First-principles data

Sc2BiO [P4/nmm]; DFT (r2SCAN); volume: 18.7 Å³ per atom
La6SbP2Se3 [C2/m]; r2SCAN+rVV10; volume: 29.1 Å³ per atom